{"formula": "RbAl2NbO6", "sg": "P-31m", "xc": "r²SCAN+rVV10", "theoretical density [g/cm³]": 3.62, "energy above the lowest-energy combination of other phases [meV/atom]": 174, "cohesive energy (E_coh) [eV per atom]": 6.11}
{"formula": "Gd6FeCuCd", "sg": "Immm", "xc": "r2SCAN", "theoretical density [g/cm³]": 7.98, "cohesive energy (E_coh) [eV per atom]": 3.84, "D(EF) [per eV per atom]": 0.70}